As$_2$S$_3$ (arsenious sulfide) (C2/m) by r2SCAN+D3(BJ) -> softest optical mode frequency at q = 0 (negative if unstable) 59.18 1/cm
V$_2$GaN (R$\bar{3}$m) by r²SCAN -> softest optical mode frequency at q = 0 (negative if unstable) 120.6 1/cm, ab-plane electron-phonon resistivity at 300 K 37.75 μΩ·cm, phonon resistivity ρ$_{ph}$ parallel to c at T = 300 K 36.65 μΩ·cm, electron-phonon interaction constant lambda 0.878, mean free path of electrons at 300 K 2.080 nm
ZrGeO$_4$ (zirconium orthogermanate) (Pmn2$_1$) by PBEsol -> softest optical mode frequency at q = 0 (negative if unstable) 112.2 1/cm, direction-averaged optical dielectric constant 4.987, Tr(κ$_L$)/3 at 300 K 9.829 W/m-K, κ$_l$,avg (300 K, no isotope scattering) 9.948 W/m-K, directionally averaged long-wavelength refractive index 2.233
Ca$_2$HgNSb (P4/mmm) by HSE12 -> softest optical mode frequency at q = 0 (negative if unstable) 29.56 1/cm
CdI2-type palladium ditelluride, -0.75% uniaxial strain along [0001] by PET-OMat-S (machine-learned potential) -> softest optical mode frequency at q = 0 (negative if unstable) 76.47 1/cm
SnPbGe$_3$Si$_3$ (Pm), -2% biaxial strain in the (001) plane by PET-OMAD-S (machine-learned potential) -> softest optical mode frequency at q = 0 (negative if unstable) 35.40 1/cm
TiPdAu (I4mm) by PET-OMAD-S (machine-learned potential) -> softest optical mode frequency at q = 0 (negative if unstable) 136.7 1/cm
NaScOsH$_6$ (F$\bar{4}$3m) by r²SCAN -> softest optical mode frequency at q = 0 (negative if unstable) 164.6 1/cm, direction-averaged optical dielectric constant 5.765, directionally averaged long-wavelength refractive index 2.401, refractive index difference n$_e$ − n$_o$ 0.000
Li$_2$O (dilithium oxide) (Fm$\bar{3}$m), +4.5% uniaxial strain along [001] by rigid-ion Morse (force field) -> softest optical mode frequency at q = 0 (negative if unstable) 457.2 1/cm
YPdLi4 (F-43m) by PBEsol -> softest optical mode frequency at q = 0 (negative if unstable) 54.58 1/cm
V$_2$Ru$_5$Ir (Amm2) by PBEsol -> softest optical mode frequency at q = 0 (negative if unstable) -75.25 1/cm
Ge$_3$SeTe$_2$ (Immm) by PET-OMAD-S (machine-learned potential) -> softest optical mode frequency at q = 0 (negative if unstable) -99.13 1/cm